## rhombohedral AgIr2Y4 [R-3m]
r²SCAN results
field gradient Vzz (Ag): -0.28 ×10²¹ V/m²
field gradient's asymmetry (Ag): 0.00

## trigonal SrRa2S3 [P-3m1]
r²SCAN+rVV10 shifted to the HSE06 gap results
onset of direct absorption at 1 per μm: 3.43 eV
computed onset above band gap: 0.17 eV
onset of direct absorption at 10 per μm: 3.75 eV
direct absorption at 589 nm: 0.00 per μm
efficiency of an ideal solar cell 0.5 μm thick by direct absorption: 1.5 %

## triclinic Ba2UO10P2 [P-1]
r²SCAN shifted to the HSE06 gap results
refractive index at 589 nm (at 50° from a): 1.72
refractive index at 589 nm (at 38° from c): 1.73
refractive index at 589 nm (at 25° from b): 1.79

## orthorhombic Sr4CN4 [Pnma]
r²SCAN shifted to the HSE06 gap results
refractive index at long wavelengths: 2.18
electronic permittivity: 4.77
refractive index at 589 nm: 2.36
birefringence at long wavelengths: 0.137
birefringence at 589 nm: 0.139
onset of direct absorption at 1 per μm: 2.53 eV

## orthorhombic Cu4Tb3Si4 [Immm]
r²SCAN results
wavelength (dip in reflectance): 550 nm
reflectance (dip in reflectance): 45 %

## tetragonal Al2Ag2La [I4/mmm]
r²SCAN results
volume: 22 Å³ per atom

## hexagonal Al9Ni2La [P6/mmm]
r²SCAN results
mean Bader basin volume (La): 25.5 Å³
mean Bader basin volume (Ni): 32.0 Å³
mean Bader basin volume (Al): 13.0 Å³

## orthorhombic SnIrCa [Pnma]
r²SCAN results
wavelength (dip in reflectance): 420 nm
reflectance (dip in reflectance): 40 %

## orthorhombic GaPt3La4 [Pmm2]
r²SCAN results
electrons per atom (filled shells, La 5d): 2.1
band centre from the Fermi level (filled shells, La 5d): -2.39 eV
electrons per atom (filled shells, La 4f): 0.2
band centre from the Fermi level (filled shells, La 4f): -2.16 eV
electrons per atom (filled shells, Pt 5d): 8.9
band centre from the Fermi level (filled shells, Pt 5d): -3.36 eV

## rhombohedral AcLa3Rb4Se8 [R-3m]
r²SCAN+rVV10 results
mean Bader basin volume (Rb): 29.3 Å³
mean Bader basin volume (La): 22.6 Å³
mean Bader basin volume (Ac): 25.9 Å³
mean Bader basin volume (Se): 42.0 Å³

## orthorhombic SnLa4P2 [Cmcm]
r²SCAN+rVV10 results
bulk over shear modulus: 2.16
longitudinal sound speed: 4.16 km/s
transverse sound speed: 2.23 km/s
mean sound speed: 2.49 km/s
Debye temperature: 235 K
minimum lattice thermal conductivity: 0.48 W/(m K)

## Ca2PdO4 [Pbam]
r²SCAN with spin–orbit coupling results
valence spin splitting: 0.00 meV
valence spin splitting coefficient α: 0.00 eV Å
conduction spin splitting: 0.00 meV
conduction spin splitting coefficient α: 0.00 eV Å

## monoclinic BaCm2Si3O10 [P21/m]
r²SCAN results
formation energy: -3.3 eV per atom

## monoclinic Zn2TlKCl8 [C2/m]
r²SCAN+rVV10 results
field gradient Vzz (Zn): -5.69 ×10²¹ V/m²
field gradient's asymmetry (Zn): 0.04
quadrupole coupling size (Zn): 16.8 MHz
highest NQR line (Zn): 5.04 MHz

## tetragonal SnPdSrGe2 [I4mm]
r²SCAN results
volume: 23 Å³ per atom

## tetragonal SnGaNi14 [P4/mmm]
r²SCAN results
shear modulus: 88.6 GPa
Young's modulus: 232 GPa
Poisson ratio: 0.31
density: 9.34 g/cm³
hydrostatic bulk modulus: 202 GPa
universal anisotropy index: 0.73